Computed values

| compound | space group | case | theory | remark | ionization potential [eV] |
|---|---|---|---|---|---|
| InAl<sub>4</sub>P<sub>5</sub> | I-4 | (1 0 0)-oriented surface, 13.1 Å slab | PBEsol | doubtful: the cell isn't fully relaxed | 5.1 |